First-principles data

Q: What does DFT (PBEsol) give for a Cr atom occupying a vanadium lattice site (next to 4 C and 2 N) in Ti4V2C3N3 (space group P4mm, no. 99) (1 in 8) (remark: doubtful: the cells may differ in a second way, such as a distortion that only some of them made, so their differences needn't come from the stated change)?
A: The density of states within about 0.4 eV of the Fermi level is 0.411 states/eV per atom.

Task: estimate the r2SCAN meta-GGA result for a (10-10)-oriented surface of Ti6MnP2 (space group P-62m, no. 189) (11.7 Å film) (remark: doubtful: the reference from which the result counts may be unsound).
Answer: surface energy 1.70 J/m²

Task: estimate the HSE06 hybrid DFT result for Co substituting for Pd (next to 3 Ni and 9 Pd) in Pd5Ni (space group R32) (1 in 20).
Answer: density of states within about 0.4 eV of the Fermi level 0.600 states/eV per atom, spin polarisation near the Fermi level -53.91 %, net spin moment of the cell 12.14 μB and largest spin moment on one atom 2.401 μB

Q: What does DFT (PBEsol) give for TiTa6W5 (space group Immm)?
A: The volume is 16.6 Å³ per atom.

Q: What does MACE-MPA-0 (machine-learned potential) give for the (100) surface of Zr3W3N4 (space group C2) (7.8 Å film)?
A: The surface energy is 1.74 J/m².

Task: estimate the vdW-DF-cx result for Hg4ZnSe2Te3 (space group Imm2, no. 44).
Answer: calculated gap between filled and empty levels 0.000 eV

Task: estimate the EAM (force field) result for Zr4Al (space group I4/m, no. 87).
Answer: volume 22.6 Å³ per atom

Q: What does HSE06 hybrid DFT give for a W atom occupying a Ge lattice site in GeSe2 (germanium diselenide) (space group I-42d, no. 122) (1 in 10)?
A: The lattice constant a is 6.011 Å, the lattice constant c is 9.673 Å, the mean distance from the doped site to its 4 nearest neighbours is 2.355 Å and the change in volume per atom is 1.582 %.

Q: What does PET-OMat-S (machine-learned potential) give for a Ca atom occupying a Mg lattice site (next to 2 Ag, 6 Au and 6 Mg) in Mg3Au2Ag2 (space group C2/m, no. 12) (1 in 12)?
A: The substitution energy is 0.04 eV.

Q: What does DFT-LDA give for Mg substituting for Ag in Ag2CuSbSe4 (space group I-42m) (1 in 8)?
A: The density of states within about 0.4 eV of the Fermi level is 0.366 states/eV per atom.

Q: What does DFT (PBEsol) give for a Cl atom occupying a Se lattice site (next to 1 Ca and 5 La) in CaLa4Se5 (space group I4/m, no. 87) (1 in 15)?
A: The density of states within about 0.4 eV of the Fermi level is 0.540 states/eV per atom.

Q: What does r2SCAN meta-GGA give for an Ag atom occupying a Pt lattice site (next to 11 Pt and 1 Rh) in RhPt8 (space group I4/mmm, no. 139) (1 in 24)?
A: The lattice constant a is 8.334 Å, the lattice constant c is 3.930 Å, the mean distance from the doped site to its 12 nearest neighbours is 2.782 Å and the change in volume per atom is 0.297 %.

Q: What does PBEsol+D3 give for Pb substituting for Al (site 2 of 3) in Ga5Al3As8 (space group R3m) (1 in 9) (remark: doubtful)?
A: The calculated widest gap near the Fermi level is 0.508 eV.

Task: estimate the DFT (PBEsol) result for a (10-10)-oriented surface of Ta2RuFe3 (space group P63/mmc, no. 194) (8.2 Å film).
Answer: density of states within about 0.2 eV of the Fermi level 1.285 states/eV per atom, spin polarisation near the Fermi level -23.74 % and largest spin moment on one atom 2.192 μB

Task: estimate the HSE06 hybrid DFT result for an I atom occupying a Se lattice site (site 1 of 3) in Ge4SSe3 (space group P21, no. 4) (1 in 12) (remark: doubtful: it includes the strain energy of another functional's geometry).
Answer: substitution energy 1.42 eV

Q: What does PET-OMat-S (machine-learned potential) give for a (110)-oriented surface of CoNi3 (space group P4/mmm, no. 123) (6.9 Å film)?
A: The surface energy is 2.49 J/m².

Task: estimate the r2SCAN meta-GGA result for RbFe2Te3 (space group C2221, no. 20).
Answer: lattice constant a 10.31 Å, lattice constant b 12.68 Å and lattice constant c 6.068 Å

Q: What does DFT (PBEsol) give for a neutral Re vacancy in a sheet of ZrReS4 (36-atom cell)?
A: The work function is 5.79 eV.

Task: estimate the vdW-DF-C09 result for a (010)-oriented surface of Ag3O4 (silver(II,III) oxide) (space group P21/c, no. 14) (4.6 Å film).
Answer: work function 6.59 eV

Task: estimate the r2SCAN meta-GGA result for a neutral Ag antisite on the Si site (site 1 of 3) in La2Ni3AgSi4 (space group P-4m2, no. 115) (30-atom cell).
Answer: density of states within about 0.4 eV of the Fermi level 0.546 states/eV per atom

Task: estimate the MS-PBEl result for Os substituting for Ir in MoIrO6 (space group P4/mnc) (1 in 4).
Answer: density of states within about 0.4 eV of the Fermi level 0.342 states/eV per atom

Q: What does r2SCAN+SOC give for a neutral Cu vacancy in TiCuSb (space group I4/mmm) (30-atom cell, from the pure elements) (remark: doubtful: it includes the strain energy of another functional's geometry)?
A: The formation energy is 0.23 eV.

Q: What does HSE06 hybrid DFT give for a (010)-oriented surface of CrIr5 (space group Cmmm, no. 65) (5.7 Å film)?
A: The calculated band gap is 0.00 eV.

Task: estimate the r2SCAN meta-GGA result for a neutral Sn vacancy in Hf6MnSn2 (space group P-62m, no. 189) (27-atom cell, from the pure elements).
Answer: formation energy 3.56 eV